With HSE06 on r2SCAN+rVV10 geometries, we obtain for 2L CdBr₂ with antiparallel AbC-AcB stacking order (sites lettered from the bottom, anions in capitals) (remark: not checked against measurements) a V_top − V_bottom (mean electrostatic potential at each layer's atoms) of -4.1 mV.
With rev-vdW-DF2, we obtain for MoOF₄ on Al-precovered Mo(110) (14.3 Al/nm²) (1.12 nm² cell) (remark: an adsorbed state may be short-lived; it may split as it lands) a net charge of the adsorbed species by Bader analysis of -3.40 e, a work function shift upon adsorption of 0.29 eV and a harmonic ν_max of the adsorbate of 641 cm⁻¹.
With binary-encounter-Bethe (BEB) theory on G0W0 levels//ωB97X-D3(BJ), we obtain for gaseous SbCl3(py) (name: trichloro(pyridine)antimony) (remark: not checked against measurements) a total electron-impact ionization cross section at 10 eV of 0.0679 Å², a total electron-impact ionization cross section at 12 eV of 1.26 Å², a total electron-impact ionization cross section at 15 eV of 5.02 Å², a total electron-impact ionization cross section at 20 eV of 11.5 Å², a total electron-impact ionization cross section at 30 eV of 20.5 Å² and a total electron-impact ionization cross section at 50 eV of 27.3 Å².
With PBEsol, we obtain for magnesium- and hafnium-codoped wurtzite AlN, with 16.7% and 16.7% of cation sites occupied, respectively ((0001) film at 0% biaxial strain, one quasi-random Al32Mg8Hf8N48 cell, uniform polarization reversal through the layered hexagonal structure) (remark: not checked against measurements) a transition-state energy for polarization switching, relative to the initial polar state of 222.7 meV per formula unit, a ΔE(reversed − initial), same dopant site occupancy of -6.1 meV per formula unit and a P_s = ΔP/2 along the c axis of 115.2 μC/cm².
With r2SCAN+rVV10, we obtain for the reaction Hf(NMe2)* + F* + HNMe2(g) → Hf(NMe2)2* + HF(g) at a top Hf atom (originally bonded to 6 F; already out on the surface, 6.3 Å from its lattice site) on F-terminated m-HfO₂(1̄11) (18.3 F nm⁻²) (in a rebuilt form of the surface, 1.31 nm² cell) (remark: not checked against measurements; includes a rearrangement of the surface; the surface has many rebuilt forms, and lower ones may exist; the surface is metastable, as it has a lower form) an energy change on ligand uptake of 1.00 eV.
Calculations on the aqueous cleavage of the Si-O bond of SiF-O at a corner of the prism Si6O9, on the edge between its two triangles, whose other corners bear H (a cluster model of SiO2) by acid hydrolysis with H3O⁺ (3 further explicit waters, etchant at 1 mol/L, associative path) with LC-ωPBE-D3(BJ)/SMD//B3LYP-D4 (remark: this method missed its lab check; the change with temperature is unreliable; a structure keeps a stray imaginary mode; probably too high, as the hydronium must stay beside the bond) yield a per-bond log10 TST rate (rate in s⁻¹) for 1 M etchant at T = 80 °C of -4.4 and a per-bond log10 TST rate (rate in s⁻¹) for 1 M etchant at T = 160 °C of -3.1.
With HSE06-D3(BJ), we obtain for the band of the O-H stretch of OH bonded to Si (one mode per cell) at the reacting site after the step O-H* + HfCl4 → O-HfCl3* + HCl on β-Si₃N₄(0001) covered with OH (6.0 nm⁻²) and NH (6.0 nm⁻²) (1.5 nm² cell) (remark: such values missed their lab check in r2SCAN+rVV10; the product may have lower forms) a harmonic vibrational wavenumber ν̃ of 3871 cm⁻¹.
With optB88-vdW//rev-vdW-DF2, we obtain for MoO₂Cl₂* on Mo₃Si(110) (Si-terminated) with 11.8 O per nm² pre-adsorbed (1.35 nm² cell) (remark: the same calculation in rev-vdW-DF2 missed its lab check on clean surfaces; the surface itself rearranges; the layer rearranges into a higher form than its reference, and a lower one may exist; it may split as it lands; the layer has a lower arrangement that the search missed) an E_ads (negative if bound) of -1.38 eV and a change in adsorbate binding energy from the clean surface (positive = weakened, negative = strengthened) of 1.58 eV.